Calculated properties

Compound; Case; Functional; Remark; Binding energy (positive if they attract) (S_O(+2) + H_i(+1) → S_O–H_i(+3)) [eV]; Binding energy (positive if they attract) (S_O(0) + H_i(+1) → S_O–H_i(+1)) [eV]; Binding energy (positive if they attract) (S_O(0) + H_i(-1) → S_O–H_i(-1)) [eV]
m-hafnia; S-for-O substitution paired with the H interstitial (S_O–H_i); HSE06 hybrid DFT; a level of S_O–H_i may be missing; -0.02; 0.37; 0.37